- CoPd4In5 (P4/mmm, no. 123): DFT (PBEsol) density of states within about 0.2 eV of the Fermi level 0.400 states/eV per atom, spin polarisation near the Fermi level -4.25 %, largest spin moment on one atom 0.651 μB, magnetocrystalline anisotropy (positive for an easy axis) 0.005 meV/atom, magnetocrystalline anisotropy per volume (positive for an easy axis) 0.051 MJ/m³, orbital moment of the most magnetic element 0.054 μB
- Mn2Fe3Co2 (Cm, no. 8): DFT (r2SCAN) density of states within about 0.2 eV of the Fermi level 0.544 states/eV per atom, spin polarisation near the Fermi level -48.13 %, largest spin moment on one atom 3.516 μB